Ag3Sn (P63/mmc)
functional: PBEsol
formation energy: 0.0 eV per atom
measured: Ag3Sn (Pmmn): formation enthalpy -16.8 kJ/mol, or -0.0435 eV/atom (298 K)

rhombohedral HfV₃C₄ (R-3m)
functional: r²SCAN+SOC
remark: doubtful: it includes the strain energy of another functional's geometry
formation energy: -0.7 eV per atom

orthorhombic Hf₃Pd₄Si₄ (Immm)
functional: PET-MAD-S 1.6 (machine-learned potential)
formation energy: -0.8 eV per atom

cubic tungsten dioxide (Fm-3m)
functional: PBEsol
formation energy: -1.5 eV per atom
measured: WO2 (monoclinic, P21/c): formation enthalpy -589.5 kJ/mol (298 K)

orthorhombic Sr₂Cu₂SbAs (Imma)
functional: SevenNet-l3i5 (machine-learned potential)
formation energy: -0.7 eV per atom

monoclinic Rh₄NiZn (C2/m)
functional: PET-OMat-S (machine-learned potential)
formation energy: -0.1 eV per atom

NiSn3 (P63/m)
functional: PET-OMat-S (machine-learned potential)
formation energy: 0.0 eV per atom

SrMgAuAg (R3m)
functional: PBEsol
formation energy: -0.5 eV per atom

α-manganese molybdate
functional: r2SCAN
remark: not the ground state
formation energy: -2.1 eV per atom
measured: formation enthalpy -2.101 eV/atom (298 K)

rhombohedral Ag₅Cu₃ (R-3m)
functional: r2SCAN
formation energy: 0.1 eV per atom

Cs3Ag3As2 (R-3m)
functional: r2SCAN
formation energy: -0.5 eV per atom

Cs2NaAs (P63/mmc)
functional: r²SCAN+D3(BJ)
remark: doubtful: it includes the strain energy of another functional's geometry
formation energy: -0.5 eV per atom

monoclinic Zn₂In₂PNO₂ (Pm)
functional: SevenNet-l3i5 (machine-learned potential)
formation energy: -0.6 eV per atom

orthorhombic Fe₁₁Si (Cmmm)
functional: r2SCAN
remark: doubtful
formation energy: -0.1 eV per atom

NiPt2AgCu4 (Pmm2)
functional: PBEsol
formation energy: 0.0 eV per atom

orthorhombic Zr₅In (Cmmm)
functional: r²SCAN+D3(BJ)
remark: doubtful: it includes the strain energy of another functional's geometry
formation energy: -0.2 eV per atom

tetragonal CrW₅Pt₂ (P-4m2)
functional: HSE06
remark: doubtful: it includes the strain energy of another functional's geometry
formation energy: 0.1 eV per atom

orthorhombic HfGe (Cmcm)
functional: r2SCAN
formation energy: -0.7 eV per atom

orthorhombic MgNi₅ (Cmmm)
functional: PBEsol
formation energy: 0.0 eV per atom

tetragonal SrVCoP₂ (I-4m2)
functional: WC
remark: doubtful: it includes the strain energy of another functional's geometry
formation energy: -0.9 eV per atom

tetragonal Cs₂MgI₄ (I4/mmm)
functional: HSE06
formation energy: -1.6 eV per atom

LaMn12 (I4/mmm)
functional: r²SCAN+rVV10
remark: doubtful: it includes the strain energy of another functional's geometry
formation energy: 0.2 eV per atom

monoclinic Sn₂BiSbS₅ (Cm)
functional: PBEsol
formation energy: -0.4 eV per atom

monoclinic TiPtSe₄ (C2/m), two-dimensional (2D) nanosheet, 1-layer slab
functional: r²SCAN+D3(BJ)
formation energy: -0.7 eV per atom

MgZn3O4 (Pmmm)
functional: HSE06
remark: doubtful: it includes the strain energy of another functional's geometry
formation energy: -1.8 eV per atom

tetragonal Co₂Pt (I4/mmm)
functional: LDA
remark: doubtful: it includes the strain energy of another functional's geometry
formation energy: 0.0 eV per atom

BaSr2S3 (C2/c)
functional: HSE06
formation energy: -2.3 eV per atom

rhombohedral BaOsF₆ (R-3)
functional: PBEsol
formation energy: -2.5 eV per atom

orthorhombic In₂AlSb₃ (Cmc2₁)
functional: MS0
remark: doubtful: it includes the strain energy of another functional's geometry
formation energy: 0.0 eV per atom

rhombohedral Rh₃Co₄ (R3m)
functional: PBEsol
formation energy: 0.1 eV per atom

YScO3 (R-3)
functional: AM05
remark: doubtful: it includes the strain energy of another functional's geometry
formation energy: -3.6 eV per atom

hexagonal TiRuSi (P-62m)
functional: PBEsol
formation energy: -0.9 eV per atom